Computed values

We ran r²SCAN on tetragonal Hf3Mo2Ag in P4/mmm, no. 123 and found that its zz component of the Mo electric-field-gradient tensor in its principal axis system is 6.77 ×10²¹ V/m², its EFG asymmetry parameter η at the Mo site is 0.00, its Mo quadrupolar coupling constant C_Q (absolute value) is 3.60 MHz, its highest nuclear quadrupole resonance frequency of molybdenum is 1.08 MHz, its zz component of the Ag electric-field-gradient tensor in its principal axis system is -10.5 ×10²¹ V/m² and its EFG asymmetry parameter η at the Ag site is 0.00.

We ran r²SCAN on orthorhombic ZrMnGe in Pnma, no. 62 and found that its B_0 is 121 GPa.

We ran r²SCAN on orthorhombic Mg6AgSn5 in Cmmm, no. 65 and found that its position of the reflectivity dip is 500 nm and its reflectance at the dip is 70 %.

When CoPd2Ag in R3m is calculated with r²SCAN, the site-projected magnetic moment of Co is 2.25 μ_B.

We ran r²SCAN on tetragonal Nb2Co2Zn in P4/mbm, no. 127 and found that its elastic constant C11 is 244 GPa, its elastic constant C12 is 142 GPa, its elastic constant C13 is 126 GPa, its elastic constant C33 is 288 GPa, its elastic constant C44 is 86.3 GPa and its elastic constant C66 is 100 GPa.

When tetragonal Zr4IrAl in I422, no. 97 is calculated with r²SCAN, the zz component of the Zr electric-field-gradient tensor in its principal axis system is 8.30 ×10²¹ V/m², the EFG asymmetry parameter η at the Zr site is 0.84, the Zr quadrupolar coupling constant C_Q (absolute value) is 35.3 MHz, the highest nuclear quadrupole resonance frequency of zirconium is 9.58 MHz, the zz component of the Al electric-field-gradient tensor in its principal axis system is 0.93 ×10²¹ V/m² and the EFG asymmetry parameter η at the Al site is 0.00.

We ran r²SCAN on VCrP2 in P-3m1 and found that its mean net atomic charge of V from Bader analysis is 1.24 e, its mean net atomic charge of Cr from Bader analysis is 1.03 e and its mean net atomic charge of P from Bader analysis is -1.14 e.

We ran r²SCAN on tetragonal Mg2RuPt9 in P4/mmm, no. 123 and found that its elastic constant C11 is 305 GPa, its elastic constant C12 is 168 GPa, its elastic constant C13 is 173 GPa, its elastic constant C33 is 313 GPa, its elastic constant C44 is 115 GPa and its elastic constant C66 is 115 GPa.